* ThReBr (space group P-3m1): r2SCAN+rVV10 average volume per atom 28.2 Å3/atom
* Ac3WO7 (space group Cmcm): r2SCAN+U electron DOS mass mde 1.3 m_0, conduction band effective density of states Nc at 300 K 3.7e+19 cm^-3, gap to the next-higher conduction band in the same spin channel 0.22 eV, hole mass 3.9 m_0, valence-band density-of-states effective mass 3.9 m_0, hole effective density of states (Nv) at 300 K 2e+20 cm^-3
* La3NiRh (space group C2/m): r2SCAN meta-GGA bulk modulus B0 37 GPa
* BaIn2Ge2 (space group P-3m1): r2SCAN meta-GGA 4s orbital population per Ge atom (occupied states) 1.5, EF-referenced center of mass of the occupied Ge 4s partial DOS -8.17 eV, 4p orbital population per Ge atom (occupied states) 3.3, EF-referenced center of mass of the occupied Ge 4p partial DOS -2.40 eV
* Sc3RuAl3Sn2 (space group P-62m): r2SCAN meta-GGA 5s orbital population per Sn atom (occupied states) 1.3, EF-referenced center of mass of the occupied Sn 5s partial DOS -8.11 eV, 5p orbital population per Sn atom (occupied states) 3.2, EF-referenced center of mass of the occupied Sn 5p partial DOS -2.92 eV
* TmAu (space group Cmcm): r2SCAN meta-GGA E_form -1.01 eV per atom
* HfIrPdZn (space group I-4m2): r2SCAN meta-GGA color coordinate L* 75, colour parameter a* 5, CIELAB b* 0.00, C* (CIELAB color) 5
* Y3NiIr2Al3 (space group P-62m): r2SCAN meta-GGA ε″ (interband, 0.5 eV) 73, ε″ (interband, 0.75 eV) 55, ε″ (interband, 1 eV) 35, ε″ (interband, 1.25 eV) 29, ε″ (interband, 1.5 eV) 26, ε″ (interband, 2 eV) 22
* K3HTe (space group Pm-3m): r2SCAN+rVV10 average electron effective mass 0.48 m_0
* Y6P2TeSe3 (space group C2/m): r2SCAN meta-GGA color coordinate L* 47, colour parameter a* 26, CIELAB b* -5, C* (CIELAB color) 27
* Ra2TeF2 (space group I4/mmm): r2SCAN + SOC valence-band spin splitting Δv 0.00 meV, valence-band spin-splitting coefficient α 0.00 eV Å, spin-orbit-induced spin splitting in the conduction band 0.00 meV, coefficient α of the linear-in-k spin splitting in the conduction band 0.00 eV Å
* MgScS2 (space group R-3m): r2SCAN meta-GGA E_form -1.81 eV per atom